Calculated properties

## Ni(iPr-dad)2 adsorbed on Ni/Si-terminated NiSi(111) precovered with 2.6 H per nm², 1.54 nm² cell, iPr-dad: 1,4-diisopropyl-1,4-diazabutadiene
rev-vdW-DF2 results
longest C-C bond length within the adsorbate: 1.53 Å
longest Ni-N bond length within the adsorbate: 1.89 Å
longest C-N bond length within the adsorbate: 1.47 Å

## C in Fd-3m, Mg on C's site next to Si on C's site, charge +1, spin 1/2, about Cs symmetry, nucleus: C with 3 C at 1.52 to 1.54 Å and 1 Si at 1.82 Å, 3.0 Å from the atom with the most spin, mean of 2 alike
PBEsol on HSE06 geometries results
remark: probably depends on the cell's size
isotropic ¹³C hyperfine coupling a: 1.85 MHz
axial ¹³C hyperfine coupling b (A∥ = a + 2b): 2.44 MHz
net spin on the atom (in its Voronoi cell): 0.018 electrons

## Ir monomer at a close-packed step on Al(100)
PBEsol results
remark: the same calculation in r2SCAN+rVV10 missed its lab check on barriers; the adatom is metastable, as it's lower once it enters or rearranges the surface; it may sink or react before it hops
hopping barrier along the step's foot: 0.928 eV

## GaAs, Te(As)–As(Ga) pair, charge 0, spin 1/2, about C3v symmetry, nucleus: As with 4 Ga at 2.45 to 2.46 Å, 6.15 Å from the atom with the most spin, mean of 6 alike
PBEsol on HSE06 geometries results
remark: the isotropic part lacks core polarization; in a test radical the isotropic part was over 25% off the all-electron value
isotropic ⁷⁵As hyperfine coupling a: 55.5 MHz
axial ⁷⁵As hyperfine coupling b (A∥ = a + 2b): 0.81 MHz

## AlN, V(Al)–S(N) pair, charge +1, spin 3/2, about Cs symmetry, nucleus: Al with 4 N at 1.88 to 1.89 Å, 1.88 Å from the atom with the most spin, mean of 2 alike, the higher in isotropic coupling's size of 2 such
r2SCAN on HSE06 geometries results
remark: the ground state is unsure; the isotropic part lacks core polarization
isotropic ²⁷Al hyperfine coupling a: -10.1 MHz
axial ²⁷Al hyperfine coupling b (A∥ = a + 2b): 0.25 MHz

## gaseous Zr(SiMe3)(OMe)2, name: dimethoxo(trimethylsilyl)zirconium
ωB97M-V//ωB97X-D3(BJ) results
remark: not checked against measurements; a ground state's spin is unsure
adiabatic electron affinity: 0.51 eV

## acid-promoted Sc-O bond hydrolysis of Sc(OH)₂(H₂O)-OSi(OH)₃ by H₃O⁺ in aqueous solution (cluster model of Sc silicate), 1 M etchant, +3 explicit H2O, hydrolytic cleavage
PBE0-D3(BJ)/SMD//B3LYP-D4 results
remark: this method missed its lab check; the change with temperature is unreliable; the metal has fewer neighbors than in many solids, so may react far more easily than its film; the metal may hold too few waters; ωB97M-V's barriers on metals are below measured ones; forms with a further bridge, which can be much lower, were left out
log10 of the Eyring rate per bond in s⁻¹ (80 °C, 1 mol/L of etchant): 5.5
log10 of the Eyring rate per bond in s⁻¹ (160 °C, 1 mol/L of etchant): 6.7

## indium gallium oxide (amorphous, 1 In per 5 Ga), O atom (neighbours Ga at 1.82 Å (which has 4 O), Ga at 1.97 Å (5 O), In at 2.19 Å (5 O)), pristine, quenched model 4, 1 eV broadening, energies calibrated against the measured ZnO peak
LAK with a full core hole on r2SCAN geometries results
remark: not checked against measurements; a learned potential made the glass
peak cross-section of the O K-edge absorption (1st of 4 peaks): 0.83 Mb
peak cross-section of the O K-edge absorption (2nd of 4 peaks): 1.10 Mb
peak cross-section of the O K-edge absorption (3rd of 4 peaks): 0.69 Mb
peak cross-section of the O K-edge absorption (4th of 4 peaks): 0.37 Mb

## the gas-phase protolysis Pt(CH3)3Cp + HI → Pt(CH3)3I + CpH
PW6B95-D3(BJ)//ωB97X-D3(BJ) results
remark: the same calculation in ωB97M-V missed its lab check on activation energies
activation enthalpy at 298 K (from separated reactants, singlet path): 65.8 kJ/mol

## transition state of the gas-phase protolysis Cu(P(CH3)3)(acac) + HCl → Cu(P(CH3)3)Cl + Hacac, singlet path; Hacac: acetylacetone (enol), acac: acetylacetonate
ωB97X-D3(BJ) results
magnitude of the imaginary frequency: 75 cm-1
total Hirshfeld charge on the first reactant's atoms: 0.34 e

## reaction Si₂Cl₆* → 2 SiCl₃* on Si-terminated tetragonal MoSi₂(112) precovered with 9.7 O per nm², simulation cell of 1.24 nm² in the surface plane
harmonic transition-state theory on r2SCAN+rVV10//rev-vdW-DF2 results
remark: the same calculation in rev-vdW-DF2 missed its lab check on clean surfaces' barriers; the surface itself rearranges; the layer rearranges into a lower form than its reference; counts from the reactant's rearranged layer; the top may be too high, as its layer is in a higher form than the reactant's; the search may have missed a lower arrangement of the layer; may include a further rebuilding of the surface; a lower path may have been missed; only an estimate, as no saddle converged; may be too fast, as any rise to the separated fragments isn't counted
log10 of the forward rate constant in s⁻¹ (200 °C): -14.3
log10 of the forward rate constant in s⁻¹ (300 °C): -9.7
log10 of the forward rate constant in s⁻¹ (400 °C): -6.4

## A-type La₂O₃, Hᵢ–Si(La) pair, charge -2, atom: O with 1 Si at 1.72 Å and 3 La at 2.50 to 2.77 Å, 1.7 Å from the defect
PBEsol ΔSCF on r2SCAN geometries results
remark: such values missed their lab check
core-level O 1s binding-energy shift (relative to the same site in the perfect crystal): 0.46 eV
core-level O 1s binding-energy shift (relative to the mean over O's sites in the perfect crystal): 0.59 eV

## SiHBr/Mo₅Si₃(110) (Si-terminated)
optB88-vdW//rev-vdW-DF2 results
remark: the same calculation in rev-vdW-DF2 missed its lab check
formation energy (against SiH4(g), HBr(g) and H2(g)): -1.84 eV

## gas-phase reaction between Al(CH₃)₂Cl and CF₃ yielding Al(CH₂)(CH₃)Cl and CHF₃ by abstraction
PW6B95-D3(BJ)//ωB97X-D3(BJ) results
remark: the same calculation in ωB97M-V missed its lab check on activation energies
activation enthalpy at 298 K (from separated reactants, doublet path): 29.9 kJ/mol

## AlI3 adsorbed on Al/Sc-terminated Al3Sc(111) precovered with 4.3 N(CH3)2 per nm², 1.16 nm² cell
rev-vdW-DF2 results
remark: this method missed its lab check on clean surfaces; an adsorbed state may be short-lived; it binds differently on the clean surface
change in adsorption energy from the clean surface (positive if weaker): 1.74 eV

## Ir in Fm3̄m, cubic, oxygen-sulfur complex with each atom occupying its own iridium vacancy in an off-centre position, 108 sites, O–S distance 2.92 Å, site-to-site distance 2.72 Å, zero shared host neighbours, O 3-fold and S 4-fold coordinated by Ir
r2SCAN results
change in the relaxation volume on pairing: 0.1 Å³
largest displacement of a host atom: 0.13 Å
Bader charge of O: -0.80 e
shortest O-Ir distance: 1.99 Å
displacement of O off the lattice site: 1.07 Å
Bader charge of S: -0.18 e

## InP in F4̄3m, cubic, ordered alloy formed by replacing 1 out of every 8 P atoms with As, cell formula In₈P₇As, SG F4̄3m, charge 0, tensile axis [111], other σij = 0
RPBE results
true tensile stress (at 15% tensile strain): 8.97 GPa
true tensile stress (at 16.2% tensile strain): 8.84 GPa
true tensile stress (at 17.5% tensile strain): 8.49 GPa

## Os in P6₃/mmc, hexagonal, freestanding (0001) thin film (t = 0.65 nm), 3 layers of atoms, upper face decorated with ordered oxygen adatoms at an areal density of 7.7 nm⁻²
r2SCAN results
density of states at the Fermi level (per atom of the conductor): 0.753 states/(eV atom)

## sublimation Ga2(NHtBu)2Cl4(s) → Ga2(NHtBu)2Cl4(g), P21/c phase, molecular solid, 2 formula units in each primitive cell
rev-vdW-DF2 results
remark: this method missed its lab check on differences between like compounds
change in zero-point energy on sublimation: -1.5 kJ/mol

## Hf at the Mo(001)/TiN(001) coincidence interface, solute at the most compressed of the Mo sites, 0.79 nm² of interface per solute, matching 8:9 surface unit cells, rotated 45°, TiN at -0.7% and -0.7% strain
r2SCAN results
remark: not checked against measurements; an idealized interface, with no sites tried inside the TiN
segregation energy from a substitutional site in bulk Mo (negative if bound): 0.42 eV

## a free-standing (111) film of 6 cation layers cut from polar orthorhombic (Pca21) ZrO2, polar axis c, 1×2 cell, with 2 × (OH⁻ added on the positive face and H⁺ added on the negative face), doped with 2 La for Zr and 1 O vacancy per 92 Å² cell, dopants in the outermost cation layer at the polarization's negative face
r2SCAN on r2SCAN+rVV10 geometries results
remark: not checked against measurements; includes a lasting rearrangement of the host; sensitive to the arrangement of H
change on doping in the vacuum-level step (polarization's positive face minus polarization's negative face): 0.56 eV

## AlAs, point defect Mo(Al)
DD-RSH-CAM results
remark: less sure for a partly filled d or f shell
transition level above valence band (+1/0): 1.15 eV
transition level below conduction band (+1/0): 1.08 eV

## H₂O₂-induced oxidation in water of the Ga–P linkage in a Ga(OH)₂(H₂O)–PH₂ cluster representing GaP, reactants plus 4 explicit H2O, etchant conc. 1 M, multistep oxidative route
LC-ωPBE-D3(BJ)/SMD//B3LYP-D4 results
remark: this method missed its lab check; includes the metal's uptake of water; the metal may hold too few waters
Gibbs energy of the reactant complex relative to the separated reactants (25 °C): -8.1 kJ/mol
Gibbs energy of the first transition state relative to the separated reactants (Ga-O forms and 2 H transfers, 25 °C): 32.1 kJ/mol
Gibbs energy of the first intermediate relative to the separated reactants (with the bond whole and a new group other than water on the metal, 25 °C): -2.8 kJ/mol
Gibbs energy of the second transition state relative to the separated reactants (2 H transfers, 25 °C): 54.2 kJ/mol
Gibbs energy of the second intermediate relative to the separated reactants (with the bond whole and a new group other than water on the metal, 25 °C): 9.6 kJ/mol
Gibbs energy of the third transition state relative to the separated reactants (P-O forms, Ga-P breaks, O-O breaks and H transfer, 25 °C): 111.4 kJ/mol

## cubic rocksalt (B1) AlN with lithium and silicon substituting 2.08% and 4.17% of the cations, respectively, unstressed, disorder represented by a single Al₄₅Si₂LiN₄₈ quasirandom cell
r2SCAN results
remark: the same calculation in r2SCAN+rVV10 missed its lab check
energy relative to the wurtzite phase: 350.4 meV per formula unit

## bare a-InGaZnO₄, band of the antisymmetric deformation of CH3 bonded to Ga (2 modes per cell) at the reacting site after the step AlMe2* → AlMe* + Me* (earlier: AlMe3 monomer dissociates at its bond to Me), lateral cell size 1.2 nm²
r2SCAN+rVV10 results
remark: such values missed their lab check in r2SCAN+rVV10; one small patch, and a learned potential made the glass; the product may have lower forms
harmonic wavenumber (intensity-weighted mean): 1442 cm-1
harmonic wavenumber with D in place of H: 1041 cm-1

## amorphous In-Ga-Zn-O (In:Ga:Zn = 2:1:2), In atom (bonded to 6 O; 3.58 Å from the defect) at interstitial H (charge -1; as a hydroxyl; nearest metals In at 2.6 Å, In at 2.6 Å, Zn at 2.8 Å, In at 2.9 Å and Zn at 3.1 Å)
r2SCAN results
remark: such values missed their lab check, which had only other elements; a learned potential made the glass; it may ionize in a larger cell; metals trap two of the electrons, and in HSE06 such forms are almost never as stable as charge +1
quadrupole coupling C_Q of ¹¹⁵In: 131 MHz
field-gradient asymmetry η: 0.12

## (100)-oriented TiN with a clean surface, etch step O2(g) → 2 O (each on 1 Ti) (O2 breaking its O-O bond), lateral cell area of 1.16 nm²
r2SCAN+rVV10 results
remark: not checked against measurements
adsorption energy before reaction (negative if bound): -3.21 eV
reaction energy (from the separated reactants to the product): -6.16 eV

## *CH₃CH(CH₃)OH → *CH₃CH(CH₃)O + *H on PF₃*-precovered Rh(111), 3.0 PF₃* nm⁻², simulation cell of 1.01 nm² in the surface plane
harmonic transition-state theory on optB88-vdW//rev-vdW-DF2 results
remark: the same calculation in rev-vdW-DF2 missed its lab check on clean surfaces' barriers; may be too fast, as any rise to the separated fragments isn't counted
log10 of the forward rate constant in s⁻¹ (200 °C): 5.1
log10 of the forward rate constant in s⁻¹ (300 °C): 6.4
log10 of the forward rate constant in s⁻¹ (400 °C): 7.4

## gas-phase oxidative addition of HI to IrCl(CO)₃ to form IrHClI(CO)₃
transition-state theory with Eckart tunneling on ωB97M-V//ωB97X-D3(BJ) results
remark: this method missed its lab check on rates; may be far slower at low pressure
log10 of the reaction probability per collision (100 °C, high-pressure limit): -8.9
log10 of the reaction probability per collision (200 °C, high-pressure limit): -8.0
log10 of the reaction probability per collision (300 °C, high-pressure limit): -7.4
log10 of the reaction probability per collision (400 °C, high-pressure limit): -7.0

## β-Si₃N₄ (0001) facet functionalized with OH at 6.0/nm² and NH at 6.0/nm², C atom (in C12H33N4Zr; bonded to 3 H and N; C-N 1.44 Å; one of 3 alike) of reacted Zr(NEtMe)4 (turned into C12H33N4Zr (with H from the slab, on O)), adsorbed at an areal density of 0.67/nm²
r2SCAN+rVV10 results
remark: the surface is metastable, as it has a lower form; other products may be lower
bond length C-H: 1.10 Å
height above the adsorbate-free surface's top heavy atom: 1.4 Å

## Si(SiH₃)(OH)₂-H + H₂O₂ + HCl reaction in water oxidizing the Si-H bond (silicon cluster model), 3 extra explicit H2O, preassociated etchant at 1 mol/L, multistep oxidation
ωB97M-V/C-PCM//B3LYP-D4 results
remark: this method missed its lab check; the change with temperature is unreliable
log10 of the Eyring rate per bond in s⁻¹ (80 °C, 1 mol/L of preassociated etchant): -3.9

## fluorinated monoclinic ZrO2(-111), with 18.0 F per nm², reaction ZrBr3* + F* + SiBr4(g) → ZrBr4* + SiFBr3(g) at a top Zr atom (originally bonded to 6 F; already out on the surface, 6.4 Å from its lattice site), in a rebuilt form of the surface, 1.33 nm² cell
rev-vdW-DF2//r2SCAN+rVV10 results
remark: not checked against measurements; a state may be metastable; the surface has many rebuilt forms, and lower ones may exist; the surface is metastable, as it has a lower form
reaction energy of the ligand's uptake: 0.01 eV